Calculated properties

r²SCAN+rVV10 shifted to the HSE06 gap run on orthorhombic Sb2Se4Sr [Cmcm, #63] finished: computed offset of the absorption onset above the band gap = 0.28 eV, optical absorption edge at 10 μm⁻¹ (direct transitions only) = 1.38 eV, α at 589 nm (direct transitions only) = 34 per μm, maximum theoretical PV efficiency for a 0.5-micrometer-thick absorber (direct absorption only) = 11.4 %
r2SCAN run on tetragonal AgCaFSe [P4/nmm, #129] finished: E(VB) − E(VB−1) = 0.00 eV
r²SCAN+rVV10 run on CsPuGeS3 [P21/m] finished: V/N = 30.4 A^3/atom
r²SCAN+rVV10 shifted to the HSE06 gap run on Na2LiGaI4 [P2/m] finished: refractive index n (λ → ∞) = 2.10, high-frequency dielectric constant = 4.40, real part of the complex refractive index at 589 nm = 2.20, double refraction at long wavelengths = 0.031, optical birefringence at 589 nm = 0.040, V-number = 15
r²SCAN+rVV10 run on monoclinic CeRbSe3Sn [P21/m, #11] finished: magnetic polarization J = 0.056 T
r2SCAN run on orthorhombic BaCuSn2 [Cmcm, #63] finished: Ba 5p orbital occupancy per atom = 6.0, Ba 5p-band center vs. EF (occupied states) = -13.55 eV, Cu 3d orbital occupancy per atom = 9.8, Cu 3d-band center vs. EF (occupied states) = -3.06 eV, Sn 5s orbital occupancy per atom = 1.6, Sn 5s-band center vs. EF (occupied states) = -7.17 eV
r2SCAN run on tetragonal CrGa5Hf [P4/mmm, #123] finished: elastic modulus c11 = 170 GPa, elastic modulus c12 = 38.4 GPa, elastic modulus c13 = 77.9 GPa, elastic modulus c33 = 142 GPa, elastic modulus c44 = 60.3 GPa, elastic modulus c66 = 50.7 GPa
r2SCAN run on orthorhombic BCoPt [Fdd2, #43] finished: B quadrupolar coupling constant CQ (absolute value) = 0.213 MHz, highest B NQR frequency = 0.115 MHz
r2SCAN run on tetragonal ordered Mg0.5Cd0.5S [I-42d, #122] finished: E(VB) − E(VB−1) = 0.00 eV
r2SCAN run on antiperovskite CInLa3 finished: modulus of elasticity in shear = 39.0 GPa, E-modulus = 95.9 GPa, Poisson ratio = 0.23, ρ_calc = 6.23 g/cm^3, bulk modulus −V(∂P/∂V) = 59.0 GPa, universal anisotropy factor AU = 0.00
r2SCAN run on monoclinic As2BaO8Zr [C2/m, #12] finished: elastic modulus c44 = 42.4 GPa, elastic modulus c55 = 30.9 GPa, elastic modulus c66 = 31.3 GPa, elastic modulus c15 = -14.4 GPa, elastic modulus c25 = -17.5 GPa, elastic modulus c35 = -11.6 GPa
r2SCAN run on orthorhombic Ag2Au3Sb [Cmmm, #65] finished: Ag 4d orbital occupancy per atom = 9.9, Ag 4d-band center vs. EF (occupied states) = -4.67 eV, Au 5d orbital occupancy per atom = 9.8, Au 5d-band center vs. EF (occupied states) = -4.44 eV, Sb 5s orbital occupancy per atom = 1.9, Sb 5s-band center vs. EF (occupied states) = -9.39 eV
r²SCAN+rVV10 shifted to the HSE06 gap run on FeC6N2H4Br2 [Pmc21] finished: index of refraction for a-polarized light (589 nm) = 1.77, n (E ∥ b, λ = 589 nm) = 2.16, index of refraction for c-polarized light (589 nm) = 2.51
r2SCAN run on BiTiSe2 [C2/c] finished: elastic modulus c46 = -3.5 GPa
r²SCAN+rVV10 run on orthorhombic BeCl4Cs2 [Pnma, #62] finished: bulk modulus K = 18 GPa
r2SCAN run on rhombohedral Ca2GaMg3 [R-3m, #166] finished: average partial charge on calcium by Bader partitioning = 1.26 e, average partial charge on gallium by Bader partitioning = -2.45 e
r²SCAN+rVV10 run on rhombohedral C6H12PN3 [R3m, #160] finished: N 2p orbital occupancy per atom = 3.4, normalized first moment of the occupied N 2p projected density of states about the VBM = -4.32 eV
r²SCAN+rVV10 run on rhombohedral ordered SrTe0.5Se0.5 [R-3m, #166] finished: modulus of elasticity in shear = 26.7 GPa, E-modulus = 65.8 GPa, Poisson ratio = 0.23, ρ_calc = 4.72 g/cm^3, bulk modulus −V(∂P/∂V) = 41.2 GPa, universal anisotropy factor AU = 0.79
r²SCAN+U run on Ba2NiUO6 [Fm-3m] finished: modulus of elasticity in shear = 58.9 GPa, E-modulus = 153 GPa, Poisson ratio = 0.30, ρ_calc = 7.61 g/cm^3, bulk modulus −V(∂P/∂V) = 125 GPa, universal anisotropy factor AU = 0.04
r2SCAN run on monoclinic NiPt [P2, #3] finished: Ni 3d orbital occupancy per atom = 8.7, Ni 3d-band center vs. EF (occupied states) = -2.17 eV, Pt 5d orbital occupancy per atom = 9.0, Pt 5d-band center vs. EF (occupied states) = -3.76 eV
r²SCAN+rVV10 run on KPdPSe4 [I4/mcm] finished: mn* parallel to the (001) plane = 0.82 m_0, electron effective mass along [001] = 0.30 m_0
r2SCAN run on rhombohedral Sc2SnZn16 [R3m, #160] finished: wavelength of the reflectance dip = 670 nm, R_min at the reflectivity dip = 59 %
r2SCAN run on tetragonal Ga2Ru3Ti [P4/mmm, #123] finished: real part ε1 of the complex permittivity for 633 nm light = 13, imaginary dielectric function ε2(633 nm) = 13
r²SCAN+rVV10 run on trigonal BrCrPo [P3m1, #156] finished: Cr 3d orbital occupancy per atom = 4.8, normalized first moment of the occupied Cr 3d projected density of states about the VBM = -2.29 eV, Po 6p orbital occupancy per atom = 4.3, normalized first moment of the occupied Po 6p projected density of states about the VBM = -2.53 eV, Br 4p orbital occupancy per atom = 5.4, normalized first moment of the occupied Br 4p projected density of states about the VBM = -4.50 eV